First-principles data

When an In atom (bonded to 6 O; 2.83 Å from the defect) at interstitial H (charge +1; as a hydroxyl; nearest metals Ga at 2.4 Å, In at 2.7 Å, Ga at 2.8 Å, In at 2.8 Å and In at 2.8 Å) in a-InGaZnO (In:Ga:Zn = 4:2:3) is calculated with DFT (r2SCAN) (remark: not checked against measurements; a learned potential made the glass; without the cell's charged background, about 0.2 eV higher per unit of positive charge; with the core hole its sign may differ), the In 1s binding energy shift without final-state effects, relative to the In average in the defect-free film is -0.03 eV and the initial-state In 1s core-level binding energy shift relative to the same atom in the defect-free structure is 0.12 eV.
We ran ωB97M-V//ωB97X-D3(BJ) on the gas-phase dissociative electron attachment e⁻ + tBu-dad → (CH3)3CNCHCHNC(CH2)(CH3)2 + H⁻ (parent molecule: 1,4-di-tert-butyl-1,4-diazabutadiene) (remark: not checked against measurements) and found that its thermochemical onset at 0 K is 3.58 eV.
When the gas-phase abstraction Ru(CH3)Cp(CO)2 + OH → Ru(CH2)Cp(CO)2 + H2O is calculated with ωB97M-V//ωB97X-D3(BJ) (remark: this method missed its lab check on transition metals' reaction enthalpies), the ΔH_rxn at 298 K is -73.7 kJ mol⁻¹, the ΔrG(100 °C, 1 bar) is -81.7 kJ mol⁻¹, the ΔrG(200 °C, 1 bar) is -83.9 kJ mol⁻¹, the ΔrG(300 °C, 1 bar) is -86.2 kJ mol⁻¹ and the ΔrG(400 °C, 1 bar) is -88.5 kJ mol⁻¹.
We ran r²SCAN+rVV10 on rescaled rev-vdW-DF2 geometries on Cu in place of one Ru atom 2.1 Å below the Ru(0001) surface (remark: the same calculation in rev-vdW-DF2 missed its lab check on pure metals) and found that its substitution energy of Cu for Ru relative to bulk Cu and bulk Ru is 0.94 eV and its energy change on moving the impurity to this site from an equivalent site 4.2 Å below the surface is 0.11 eV.
When Ru solute at the fcc Rh Σ5 (001) twist grain boundary (one solute atom per 0.72 nm²) is calculated with DFT-PBEsol (remark: the same calculation in r2SCAN missed its lab check), the segregation energy at the most stable site, relative to a substitutional site in bulk Rh (negative = favorable segregation) is -0.07 eV.
When the reaction O-H* + Mo(NtBu)2(NMe2)2 → O-Mo(NtBu)2(NMe2)* + HNMe2 (first ligand exchange) on α-cristobalite SiO2(101) surface with a single-silanol density of 4.9 nm⁻² (1.63 nm² cell) is calculated with rev-vdW-DF2//r²SCAN+rVV10 (remark: r2SCAN+rVV10 missed its lab check on barriers; no saddle was found; the barrier from the intact adsorbed state is unknown), the maximum uphill energy along the full pathway through desorption, from any state to any later one is 0.39 eV.
When the dissociation step cyclo[C(CH2CH3)(SiH3)CHCHCHCH]_ads → CpEt_ads + SiH3_ads on the NiSi(111) slab with Ni and Si in its terminating layer is calculated with optB88-vdW//rev-vdW-DF2 (remark: not checked against measurements), the surface reaction energy ΔE, each adsorbate in its own cell is -1.20 eV.
We ran a collision-limit estimate on r²SCAN-D4//PBE0-D3(BJ) on the gas-phase reaction CdI → Cd + I (remark: not checked against measurements) and found that its upper limit of log10 k∞ (k∞ in s⁻¹) at 200 °C is 0.9, its upper limit of log10 k∞ (k∞ in s⁻¹) at 300 °C is 3.2 and its upper limit of log10 k∞ (k∞ in s⁻¹) at 400 °C is 4.7.
We ran rev-vdW-DF2//r²SCAN+rVV10 on the reaction Hf(NMe2)4 → HfC8H24N4(H)* (in which the surface's O-H bond parts, with what it took from the surface in brackets; Hf(NMe2)4 = tetrakis(dimethylamido)hafnium) on amorphous Si2N2O functionalized with NH2 at 1.7/nm², OH at 3.4/nm² and NH at 3.4/nm² (1.18 nm² cell) (remark: r2SCAN+rVV10 missed its lab check on barriers; from a constrained structure, not a true saddle; its edge-sharing tetrahedra may be unusually reactive; one patch of a glass that a learned potential made; the slab has a lower form) and found that its ETS − E(separated reactants) is -1.18 eV.
We ran r²SCAN+rVV10 on the ligand transfer F* + NbCl5 → Cl* + NbFCl4, which hands Cl to a top Hf atom (originally bonded to 5 F and 3 O) on HfO2(-111) (monoclinic, fluorinated surface, 18.3 F/nm²) (1.31 nm² cell) (remark: not checked against measurements; the starting site has a lower form; the surface is metastable, as it has a lower form) and found that its E_ads before reaction (negative = bound) is -0.84 eV, its final-state energy before desorption, relative to the separated reactants is -0.89 eV and its E_rxn for the most stable form of the surface found, isolated reactants to isolated products is 0.18 eV.
We ran HSE06 ΔSCF on r²SCAN geometries on a Zn atom (with a share of the trapped electrons; neighbours O at 2.02, 2.05 and 2.09 Å; nearest metal Ga at 2.38 Å; 1.51 Å from the defect) at an O vacancy (charge 0; the missing O was bonded to 1 In, 1 Ga and 2 Zn; nearest metals Zn at 1.5 Å, Ga at 2.0 Å, Zn at 2.3 Å, In at 2.9 Å and Ga at 3.3 Å) in amorphous InGaZnO4 (remark: not checked against measurements; a learned potential made the glass) and found that its Zn 2p binding energy relative to the average for zinc in the defect-free film is -0.05 eV.
We ran DFT (r2SCAN) on an O atom (bonded to 1 Ga and 2 Zn; 3.89 Å from the defect) at interstitial H (charge +1; as a hydroxyl; nearest metals Zn at 2.3 Å, Ga at 2.5 Å, Zn at 2.5 Å, In at 2.6 Å and Zn at 2.9 Å) in amorphous In-Ga-Zn oxide (In:Ga:Zn = 1:1:4) (remark: not checked against measurements; a learned potential made the glass; includes a lasting rearrangement of the glass; without the cell's charged background, about 0.2 eV higher per unit of positive charge; with the core hole its sign may differ) and found that its O 1s binding energy shift without final-state effects, relative to the O average in the defect-free film is -0.16 eV and its initial-state O 1s core-level binding energy shift relative to the same atom in the defect-free structure is 0.08 eV.
We ran r²SCAN+rVV10 on a Mo self-adatom on Mo(110) with 25 at.% Ni in the outermost layer (remark: this method missed its lab check on metal adatoms; the program warned about an electronic state; the added element's arrangement is assumed) and found that its adsorption energy referenced to the isolated gas-phase atom (negative if bound) is -5.012 eV.
We ran optB88-vdW//rev-vdW-DF2 on Al(CH3)F(ads) on W(110) (remark: the same calculation in rev-vdW-DF2 missed its lab check; some starts fell apart, so it may be short-lived) and found that its formation energy ΔEf with respect to solid aluminum and gaseous CH4, HF and H2 is -2.39 eV.
When the gas-phase reaction ReF6 + NH3 → ReF5(NH2) + HF is calculated with transition-state theory on CCSD(T)//PBE0-D3(BJ) (remark: not checked against measurements; spin-orbit coupling is treated only roughly; the barrier from the reactants' complex may be much higher), the base-10 logarithm of the per-molecule reaction rate in s⁻¹ at 200 °C and p(co-reactant) = 100 Pa is -5.5, the base-10 logarithm of the per-molecule reaction rate in s⁻¹ at 300 °C and p(co-reactant) = 100 Pa is -4.2 and the base-10 logarithm of the per-molecule reaction rate in s⁻¹ at 400 °C and p(co-reactant) = 100 Pa is -3.2.
We ran optB88-vdW//r²SCAN+rVV10 on the reaction [C4H12NSi]* + Mo(C6H6)2 → [C4H12NSi]Mo(C6H6)* + C6H6 at a full inhibitor layer of bis(dimethylamino)dimethylsilane (bound by SiMe2(NMe2)2 + H* → SiC4H12N* + C2H7N; 1.8 per nm²) on amorphous Al2O3 with 7.2 OH per nm² (1.11 nm² cell) (remark: not checked against measurements; a structure isn't fully relaxed; one patch of a glass that a learned potential made; the slab has a lower form) and found that its reaction energy to the fully separated products, referenced to the separated reactants is 1.57 eV.
We ran HSE06 on r²SCAN geometries on an O atom (bonded to 4 Zn; to 1 In and 3 Zn without the defect; 3.98 Å from the defect) at an O vacancy holding one H (charge +1; as H on metal; the missing O was bonded to 1 In and 2 Zn; nearest metals Zn at 2.0 Å, Zn at 2.2 Å, In at 2.5 Å, Zn at 3.0 Å and In at 3.1 Å) in a-InGaZnO (In:Ga:Zn = 2:1:3) (remark: such values missed their lab check; a learned potential made the glass) and found that its ¹⁷O NMR quadrupolar coupling parameter C_Q is 3.56 MHz.
We ran DFT (r2SCAN) on Co migration by the interstitial mechanism in Ta in Im-3m and found that its Bader charge on Co at the saddle point is -1.33 e, its magnetic moment of Co at the transition state is 0.0 μB, its relaxation volume at the saddle point is 16.3 Å^3 and its nearest cobalt-tantalum distance at the transition state is 2.19 Å.
We ran hybrid DFT (HSE06) on an yttrium interstitial defect (Y_i) in Si (charge 0, spin 3/2, about Td symmetry, nucleus: Si with 4 Si at 2.35 Å, 9.73 Å from the atom with the most spin, mean of 12 alike) (remark: the ground state is unsure; probably depends on the cell's size; the isotropic part lacks core polarization) and found that its ²⁹Si a_iso is -3.81 MHz and its axial spin-dipolar term b of the ²⁹Si A-tensor (A∥ = a_iso + 2b) is -0.05 MHz.
When an In atom (bonded to 6 O at 2.11 to 2.36 Å) in a-InGaZnO (In:Ga:Zn = 3:1:1) (defect-free, quenched sample 1) is calculated with DFT (r2SCAN) (remark: such values missed their lab check, which had only other elements; a learned potential made the glass), the ¹¹⁵In NMR quadrupolar coupling parameter C_Q is 171 MHz and the quadrupolar asymmetry is 0.83.
When a defect pair of fluorine at the oxygen position and nitrogen at the oxygen position (F_O–N_O) in ZnO (charge +1, spin 1/2, about Cs symmetry, nucleus: O with 4 Zn at 1.97 to 1.99 Å, 3.16 Å from the atom with the most spin, mean of 2 alike) is calculated with hybrid DFT (HSE06), the ¹⁷O A_iso is -12.5 MHz, the anisotropic part b of the ¹⁷O hyperfine interaction (A∥ = a_iso + 2b) is -8.32 MHz, the eQV_zz/h at the ¹⁷O nucleus is -0.87 MHz, the η_EFG is 0.04, the local spin population from Voronoi analysis is 0.048 electrons and the PAW-sphere s spin population of the atom is 0.002 electrons.
We ran DFT-PBEsol on perovskite-type SrHfO3 with 2 Ta on the Hf sublattice and 1 vacancy on the Sr sublattice per 8 formula units (lowest arrangement found, stress-free, space group P1, pseudocubic axes a ≤ b ≤ c) (remark: the same calculation in PBEsol on the r2SCAN+rVV10 structure missed its lab check) and found that its high-frequency dielectric constant along a is 4.54, its high-frequency dielectric constant along b is 4.53 and its ε^∞_cc is 4.59.
We ran r²SCAN + Boltzmann transport with a constant mean free path on Sr3Ge2N2 in P21/m (r2SCAN structure, axes b < a < c) (remark: this method missed its lab check; so anisotropic that a polycrystal's value can lie far from the mean; numerically unsure, as it hardly conducts in one direction) and found that its apparent carrier conc. n_Hall at 295 K (from magnitude of avg. RH) is 2.81 ×10²² cm⁻³.
We ran a collision-limit estimate on ωB97M-V//PBE0-D3(BJ) on the gas-phase reaction CuCp(CO) → CuCp + CO (remark: not checked against measurements; unsure, as CCSD(T) disagrees) and found that its upper limit of log10 k∞ (k∞ in s⁻¹) at 200 °C is -1.1, its upper limit of log10 k∞ (k∞ in s⁻¹) at 300 °C is 2.2 and its upper limit of log10 k∞ (k∞ in s⁻¹) at 400 °C is 4.6.